{"compound": "NiFr2Cl5", "space_group": "#123", "method": "HSE06", "calculated smallest direct band-gap energy Eg,dir [eV]": 1.79, "calculated Eg (with SOC) [eV]": 1.71}
{"compound": "KBr4", "space_group": "P-1", "method": "HSE06", "calculated smallest direct band-gap energy Eg,dir [eV]": 2.73, "calculated Eg (with SOC) [eV]": 2.62}
{"compound": "ScS2H", "space_group": "#36", "method": "HSE06", "calculated smallest direct band-gap energy Eg,dir [eV]": 2.84, "calculated Eg (with SOC) [eV]": 2.28}
{"compound": "NpCu3Rb2F12", "space_group": "#5", "method": "HSE06", "calculated smallest direct band-gap energy Eg,dir [eV]": 3.94}
{"compound": "PdCuLi2Cl6", "space_group": "#1", "method": "r2SCAN", "calculated smallest direct band-gap energy Eg,dir [eV]": 0.65}
{"compound": "C6H18Cl4N2Pd", "space_group": "#2", "method": "HSE06", "calculated smallest direct band-gap energy Eg,dir [eV]": 2.87, "calculated Eg (with SOC) [eV]": 2.81}
{"compound": "La2I5Cl", "space_group": "Pm", "method": "HSE06", "calculated smallest direct band-gap energy Eg,dir [eV]": 3.28, "calculated Eg (with SOC) [eV]": 2.98, "calculated smallest same-k valence-to-conduction gap with SOC [eV]": 2.98}
{"compound": "CaCrF5", "space_group": "P21/c", "method": "HSE06", "calculated smallest direct band-gap energy Eg,dir [eV]": 4.76}
{"compound": "NbK2F7", "space_group": "#14", "method": "HSE06", "calculated smallest direct band-gap energy Eg,dir [eV]": 6.95, "calculated Eg (with SOC) [eV]": 6.94}
{"compound": "C14H22CoN4O10", "space_group": "#2", "method": "HSE06", "calculated smallest direct band-gap energy Eg,dir [eV]": 4.46}
{"compound": "SnBaH2Cl8", "space_group": "#2", "method": "HSE06", "calculated smallest direct band-gap energy Eg,dir [eV]": 4.09, "calculated Eg (with SOC) [eV]": 3.97, "calculated smallest same-k valence-to-conduction gap with SOC [eV]": 4.09}
{"compound": "SnNpCl6", "space_group": "#148", "method": "HSE06", "calculated smallest direct band-gap energy Eg,dir [eV]": 2.54}